Simulation summary

The (010) surface plane of Ga2SeTe2 [Cc] (film 10.5 angstroms in thickness) was studied in HSE, where its mean nearest-neighbour distance equals 2.465 Å, its slab thickness d between the centres of the outermost atoms equals 8.151 Å and its shortest interatomic distance d_min equals 2.231 Å.
Within r²SCAN, the (11-20) surface plane of Pt3Ni4 [R-3m] (film 6.6 angstroms in thickness) is found to have a mean nearest-neighbour distance of 2.456 Å, a slab thickness d between the centres of the outermost atoms of 5.417 Å and a shortest interatomic distance d_min of 2.307 Å.
Within r²SCAN, the (010) surface plane of Cs2BaI4 [C2/m] (film 10.2 angstroms in thickness) is found to have a mean nearest-neighbour distance of 3.485 Å, a slab thickness d between the centres of the outermost atoms of 8.037 Å and a shortest interatomic distance d_min of 3.297 Å.
The (110) surface of ZrAg4 [I4/m] (9.2 Å film) was studied in r²SCAN, where its mean nearest-neighbour distance equals 2.889 Å, its slab thickness d between the centres of the outermost atoms equals 8.336 Å and its shortest interatomic distance d_min equals 2.876 Å.